Calculated properties

1. wolframite-type NiMoO₄: HSE high-frequency dielectric constant 5.53, real part of the refractive index 2.35, refractive index anisotropy (Δn) 0.185, sub-gap reflectivity R 0.163, electronic polarizability volume 9.15 Å³ per formula unit
2. C9H17NO6 in P21: HSE high-frequency dielectric constant 2.44, real part of the refractive index 1.56, refractive index anisotropy (Δn) 0.076, sub-gap reflectivity R 0.048, electronic polarizability volume 19.6 Å³ per formula unit
3. KPrSiS₄ in P2₁: r2SCAN and r2SCAN+rVV10 high-frequency dielectric constant 4.41, lattice contribution to the static dielectric constant 5.20, real part of the refractive index 2.10, refractive index anisotropy (Δn) 0.256, sub-gap reflectivity R 0.126, electronic polarizability volume 22.4 Å³ per formula unit
4. Y₂CdS₄ thiospinel: HSE high-frequency dielectric constant 5.25, real part of the refractive index 2.29, refractive index anisotropy (Δn) 0.000, sub-gap reflectivity R 0.154, electronic polarizability volume 24.6 Å³ per formula unit
5. Sr₃CoRhO₆ in C2/c: r2SCAN+U and HSE06 high-frequency dielectric constant 4.75, lattice contribution to the static dielectric constant 8.21, real part of the refractive index 2.18, refractive index anisotropy (Δn) 0.394, sub-gap reflectivity R 0.138, electronic polarizability volume 19.5 Å³ per formula unit
6. AgPd(SO₄)₂ in C2/m: HSE high-frequency dielectric constant 4.64, real part of the refractive index 2.15, refractive index anisotropy (Δn) 0.485, sub-gap reflectivity R 0.134, electronic polarizability volume 20.2 Å³ per formula unit
7. Sn₂(PO₄)Cl in Ama2: r²SCAN high-frequency dielectric constant 4.10, lattice contribution to the static dielectric constant 19.8, real part of the refractive index 2.02, refractive index anisotropy (Δn) 0.101, sub-gap reflectivity R 0.115, electronic polarizability volume 17.3 Å³ per formula unit
8. BaSe2S in P-421m: r2SCAN and r2SCAN+rVV10 high-frequency dielectric constant 6.42, lattice contribution to the static dielectric constant 5.84, real part of the refractive index 2.53, refractive index anisotropy (Δn) 0.183, sub-gap reflectivity R 0.188, electronic polarizability volume 16.8 Å³ per formula unit
9. K₂Mg(H₂P₂O₇)₂·2H₂O in P1̄: HSE high-frequency dielectric constant 2.20, real part of the refractive index 1.48, refractive index anisotropy (Δn) 0.042, sub-gap reflectivity R 0.038, electronic polarizability volume 24.3 Å³ per formula unit
10. Li₈SnO₆ in R3̄: r²SCAN high-frequency dielectric constant 3.06, lattice contribution to the static dielectric constant 7.68, real part of the refractive index 1.75, refractive index anisotropy (Δn) 0.020, sub-gap reflectivity R 0.074, electronic polarizability volume 12.7 Å³ per formula unit
11. GeP₂Se₆ in R3: r2SCAN and r2SCAN+rVV10 high-frequency dielectric constant 9.81, lattice contribution to the static dielectric constant 4.71, real part of the refractive index 3.13, refractive index anisotropy (Δn) 0.721, sub-gap reflectivity R 0.266, electronic polarizability volume 39.7 Å³ per formula unit
12. rhombohedral CoZrF6 in R-3: r2SCAN+U and HSE06 high-frequency dielectric constant 2.15, lattice contribution to the static dielectric constant 3.98, real part of the refractive index 1.47, refractive index anisotropy (Δn) 0.005, sub-gap reflectivity R 0.036, electronic polarizability volume 8.01 Å³ per formula unit
13. CaZn₂Ti₂O₇ in Imm2: r²SCAN high-frequency dielectric constant 4.51, lattice contribution to the static dielectric constant 12.2, real part of the refractive index 2.12, refractive index anisotropy (Δn) 0.186, sub-gap reflectivity R 0.129, electronic polarizability volume 18.2 Å³ per formula unit
14. AgScP2O7 in C2: r²SCAN high-frequency dielectric constant 3.24, lattice contribution to the static dielectric constant 7.03, real part of the refractive index 1.80, refractive index anisotropy (Δn) 0.027, sub-gap reflectivity R 0.082, electronic polarizability volume 13.6 Å³ per formula unit
15. MnSb2N4H8S4 in C2/c: HSE high-frequency dielectric constant 5.11, real part of the refractive index 2.26, refractive index anisotropy (Δn) 0.275, sub-gap reflectivity R 0.150, electronic polarizability volume 34.3 Å³ per formula unit
16. CaCl₂·2H₂O in Pbcn: r2SCAN and r2SCAN+rVV10 high-frequency dielectric constant 2.48, lattice contribution to the static dielectric constant 3.45, real part of the refractive index 1.57, refractive index anisotropy (Δn) 0.007, sub-gap reflectivity R 0.050, electronic polarizability volume 9.98 Å³ per formula unit